## Pt$_{2}$B(10$\bar{1}$0) [P6$_{3}$/mmc]/ZnSe(110) [F$\bar{4}$3m] stack, lattice match 2
r2SCAN+rVV10 results
remark: this method failed a lab check: work of separation
ideal work of separation: 1.20 J m⁻²